the reaction Ni(cyclo[CCHCHCHCH])(CH2CHCH2)* → Ni(CH2CHCH2)* + cyclo[CCHCHCHCH]* on Al/Ni-terminated NiAl(110)
functional: harmonic transition-state theory on RPBE//rev-vdW-DF2
remark: an adsorbate's ring lies on the surface, and has nearly left its metal
lg(k_fwd/s⁻¹) at 200 °C: 7.3
lg(k_fwd/s⁻¹) at 300 °C: 8.4
lg(k_fwd/s⁻¹) at 400 °C: 9.2